Calculated properties

compound; case; theory; remark; result
clean W(110) surface; "reaction Si2Cl6 → Si(SiCl3)Cl2* + Cl* at a full inhibitor layer of butanethiol (bound by BuSH → C4H9* + S* + ½ H2; 2.7 per nm²), 1.48 nm² surface unit cell, gas-phase pressure of 10 Pa"; transition-state theory on rev-vdW-DF2//r2SCAN+rVV10; "not checked against measurements; from a constrained structure, not a true saddle; the product can fall back, so it assumes a further step that takes 1 s; the true top may be higher; with estimated vibrations"; "lg(r_net / s⁻¹) per site, competing pathways excluded, T = 250 °C -13.0; lg(r_net / s⁻¹) per site, competing pathways excluded, T = 400 °C -13.3; lg(r_net / s⁻¹) per site, competing pathways excluded, T = 550 °C -13.5"
bare Mo(110); "reaction Ru(tmm)(CO)3 → Ru(tmm)(CO)2* + CO* (Ru(tmm)(CO)3 = tricarbonyl(trimethylenemethane)ruthenium) at a full inhibitor layer of bis(dimethylamino)dimethylsilane (bound by SiMe2(NMe2)2 → SiC6H17N2* + ½ H2; 2.0 per nm²), less one molecule per cell,, 1.54 nm² cell, gas at 10 Pa"; transition-state theory on r2SCAN+rVV10; "not checked against measurements; an unconfirmed saddle; the inhibitors move aside, over an unknown barrier; the product can fall back, so it assumes a further step that takes 1 s; with estimated vibrations"; "lg(r_net / s⁻¹) per site, competing pathways excluded, T = 150 °C -4.4; lg(r_net / s⁻¹) per site, competing pathways excluded, T = 250 °C -3.5; lg(r_net / s⁻¹) per site, competing pathways excluded, T = 350 °C -2.9"
a-Al₂O₃ slab with 7.2 surface OH per nm²; reaction O-H* + acetone → O-(acetone·H)*, 1.11 nm² surface unit cell, gas-phase pressure of 10 Pa; transition-state theory on optB88-vdW//r2SCAN+rVV10; "r2SCAN+rVV10 missed its lab check on sticking probabilities; includes a surface proton's move; one patch of a glass that a learned potential made; the product can fall back, so it assumes a further step that takes 1 s; the slab has a lower form; with estimated vibrations"; "lg(r_net / s⁻¹) per site, competing pathways excluded, T = 150 °C -17.3; lg(r_net / s⁻¹) per site, competing pathways excluded, T = 250 °C -16.9; lg(r_net / s⁻¹) per site, competing pathways excluded, T = 350 °C -16.7; lg(r_net / s⁻¹) per site, competing pathways excluded, T = 450 °C -16.5"
a-Ta₂O₅ slab with 4.7 surface OH per nm²; "reaction [C6H5N]H* + HfCl4 → [C6H5N]HfCl3* + HCl at a full inhibitor layer of aniline (bound by aniline + OH* → C6H6N* + H2O; 3.9 per nm²), 1.27 nm² surface unit cell, gas-phase pressure of 10 Pa"; transition-state theory on ωB97M-V//r2SCAN+rVV10; "not checked against measurements; one patch of a glass that a learned potential made; the slab has a lower form; with estimated vibrations"; "lg(r_net / s⁻¹) per site, competing pathways excluded, T = 150 °C -14.3; lg(r_net / s⁻¹) per site, competing pathways excluded, T = 250 °C -11.7; lg(r_net / s⁻¹) per site, competing pathways excluded, T = 350 °C -9.9"